1. Ni3Sb (P63/mmc), at 10 GPa: DFT-PBEsol density of electronic states g(E) within roughly 0.2 eV on either side of the Fermi level 0.720 states/eV per atom
2. TaFe2Al (P4/mmm), cell parameters taken from VFe2Al: DFT-PBEsol density of electronic states g(E) within roughly 0.2 eV on either side of the Fermi level 0.365 states/eV per atom, mean carrier speed at the Fermi energy 2.673 10⁵ m/s
3. AgSn (P4mm): DFT-PBEsol (remark: doubtful) density of electronic states g(E) within roughly 0.2 eV on either side of the Fermi level 0.309 states/eV per atom, relative energy E_rel vs. the CsCl-type polymorph -51.04 meV atom⁻¹
4. Ru2RhNi2Al5 (R-3m): r2SCAN-L density of electronic states g(E) within roughly 0.2 eV on either side of the Fermi level 0.367 states/eV per atom
5. Sr2NiAu (P63/mmc): WC density of electronic states g(E) within roughly 0.2 eV on either side of the Fermi level 0.681 states/eV per atom
6. NbMo (Cmmm): MS2 density of electronic states g(E) within roughly 0.2 eV on either side of the Fermi level 0.618 states/eV per atom, mean carrier speed at the Fermi energy 7.638 10⁵ m/s
7. TiTaRu2Al4 (P4mm): LAK density of electronic states g(E) within roughly 0.2 eV on either side of the Fermi level 0.587 states/eV per atom
8. Mg2NiAl (P63/mmc), +0.75% uniaxial strain along [1-100]: DFT-PBEsol density of electronic states g(E) within roughly 0.2 eV on either side of the Fermi level 0.357 states/eV per atom, total energy per atom referenced to zero strain 0.269 meV atom⁻¹, tension-positive uniaxial stress 0.703 GPa
9. MnFe2Si3 (Cmmm): DFT (r2SCAN) density of electronic states g(E) within roughly 0.2 eV on either side of the Fermi level 0.433 states/eV per atom, spin polarization near the Fermi level -44.18 %, Hill shear modulus 105.5 GPa, aggregate Young's modulus Y (VRH) 262.0 GPa, maximum local spin moment 2.028 μB, νH 0.241
10. In3B2SbAs4 (Imm2): DFT (r2SCAN) density of electronic states g(E) within roughly 0.2 eV on either side of the Fermi level 0.115 states/eV per atom
11. Ta3W5 (R32): DFT (LDA) density of electronic states g(E) within roughly 0.2 eV on either side of the Fermi level 0.758 states/eV per atom
12. A15 Nb3Sn, +2% isotropic strain within the (001) plane: DFT-PBEsol density of electronic states g(E) within roughly 0.2 eV on either side of the Fermi level 1.283 states/eV per atom, mean in-plane stress σ∥ (positive = tensile) 5.055 GPa
13. FePt2Ni (P4/mmm), +6.75% shear strain between [110] and [001]: r2SCAN+SOC density of electronic states g(E) within roughly 0.2 eV on either side of the Fermi level 0.593 states/eV per atom, maximum local spin moment 3.421 μB, maximum absolute site-resolved orbital moment m_orb 0.083 μB
14. Cu2AuAl (P4/mmm), cell parameters taken from Pd2AuAl: AM05 density of electronic states g(E) within roughly 0.2 eV on either side of the Fermi level 0.280 states/eV per atom, mean carrier speed at the Fermi energy 8.888 10⁵ m/s
15. Fe7Co (Pmmm), cell parameters taken from Fe7Pt: hybrid DFT (HSE06) density of electronic states g(E) within roughly 0.2 eV on either side of the Fermi level 0.438 states/eV per atom, spin polarization near the Fermi level -53.28 %, maximum local spin moment 3.126 μB
16. IrGe (P63/mmc): SCAN density of electronic states g(E) within roughly 0.2 eV on either side of the Fermi level 0.335 states/eV per atom, mean carrier speed at the Fermi energy 8.926 10⁵ m/s
17. Mo2GaC MAX phase (P63/mmc), shear strain of +6.75% between the [1-100] and [11-20] directions: DFT (r2SCAN) density of electronic states g(E) within roughly 0.2 eV on either side of the Fermi level 0.556 states/eV per atom, total energy per atom referenced to zero strain 19.18 meV atom⁻¹, τ 6.849 GPa
18. Ti3Co2Al3 (P-62m): DFT (LDA) density of electronic states g(E) within roughly 0.2 eV on either side of the Fermi level 0.531 states/eV per atom
19. MoTiCSi (R3m), at 6 GPa: DFT-PBEsol density of electronic states g(E) within roughly 0.2 eV on either side of the Fermi level 0.792 states/eV per atom, mean carrier speed at the Fermi energy 3.557 10⁵ m/s
20. BaAg2Pd (Cmcm), -1.6% isotropic strain within the (100) plane: DFT (r2SCAN) density of electronic states g(E) within roughly 0.2 eV on either side of the Fermi level 0.359 states/eV per atom, total energy per atom referenced to zero strain 2.445 meV atom⁻¹, mean in-plane stress σ∥ (positive = tensile) -0.817 GPa
21. Ba3Ge4 (Immm): DFT (r2SCAN) density of electronic states g(E) within roughly 0.2 eV on either side of the Fermi level 0.489 states/eV per atom
22. CaMgSb (I4/mmm): DFT (r2SCAN) density of electronic states g(E) within roughly 0.2 eV on either side of the Fermi level 0.206 states/eV per atom
23. AuNiP (P4/nmm), on the lattice of RhNiP: TM density of electronic states g(E) within roughly 0.2 eV on either side of the Fermi level 0.566 states/eV per atom
24. Pd2AgCu2In (P-6m2), 16 GPa: DFT (r2SCAN) density of electronic states g(E) within roughly 0.2 eV on either side of the Fermi level 0.328 states/eV per atom
25. VHf2SeS5 (Cm), 1 GPa: rVV10+SOC density of electronic states g(E) within roughly 0.2 eV on either side of the Fermi level 0.471 states/eV per atom, maximum local spin moment 1.140 μB, maximum absolute site-resolved orbital moment m_orb 0.023 μB
26. Pd2In3 (P-3m1), -3% isotropic strain within the (10-10) plane: DFT-PBEsol density of electronic states g(E) within roughly 0.2 eV on either side of the Fermi level 0.284 states/eV per atom, mean in-plane stress σ∥ (positive = tensile) -5.699 GPa
27. Ca2Cu3PdGe2P2 (C2), +0.8% isotropic strain within the (001) plane: DFT-PBEsol density of electronic states g(E) within roughly 0.2 eV on either side of the Fermi level 0.265 states/eV per atom, total energy per atom referenced to zero strain 0.958 meV atom⁻¹, mean in-plane stress σ∥ (positive = tensile) 1.264 GPa
28. PdAuIn (I4mm), under uniaxial strain of -2.25% in the [001] direction, other dimensions fixed: r2SCAN-L density of electronic states g(E) within roughly 0.2 eV on either side of the Fermi level 0.356 states/eV per atom, mean carrier speed at the Fermi energy 10.51 10⁵ m/s, total energy per atom referenced to zero strain 5.683 meV atom⁻¹, tension-positive uniaxial stress -4.190 GPa
29. Mn4FePtNi4 (P4mm), +0.8% isotropic strain within the (001) plane: DFT (r2SCAN) density of electronic states g(E) within roughly 0.2 eV on either side of the Fermi level 0.574 states/eV per atom, spin polarization near the Fermi level -52.30 %, maximum local spin moment 3.740 μB
30. Co2Mo2Si3Ge (P4mm): vdW-DF-cx density of electronic states g(E) within roughly 0.2 eV on either side of the Fermi level 0.798 states/eV per atom
31. RhAgCuAl5 (P3m1): DFT-PBEsol density of electronic states g(E) within roughly 0.2 eV on either side of the Fermi level 0.344 states/eV per atom
32. Sn3Se4Te2 (P3m1): TM density of electronic states g(E) within roughly 0.2 eV on either side of the Fermi level 0.493 states/eV per atom